Calculated properties

oxygen interstitial close to the amorphous Al2O3/amorphous InGaZn4O7 interface, 1.4 Å deep in a-Al2O3 from interface 2, coordination 2 Al + 1 In (q = +1), 2 Al + 1 In (q = -2) by HSE06 hybrid DFT (remark: one site in one model; a metastable level; the defect moves or rebonds away from this site; its depth differs with its charge; this method missed its lab check) → thermodynamic transition level ε(-1/-2) relative to the valence band maximum of amorphous InGaZn4O7 1.14 eV, (-1/-2) charge transition level below the CBM of amorphous InGaZn4O7 1.33 eV, thermodynamic transition level ε(-1/-2) relative to the valence band maximum of amorphous Al2O3 1.16 eV, (-1/-2) charge transition level below the CBM of amorphous Al2O3 4.27 eV
an O vacancy near the interface of amorphous HfO2 on amorphous InGaZn4O7, 6.6 Å into the amorphous InGaZn4O7 from interface 2, at a site bonded to 1 Ga + 1 In + 2 Zn by HISS (remark: one site in one model; the glass itself may hold the carrier; a lower structure may be missing; the same calculation in HSE06 missed its lab check) → thermodynamic transition level ε(+2/0) relative to the valence band maximum of amorphous InGaZn4O7 3.19 eV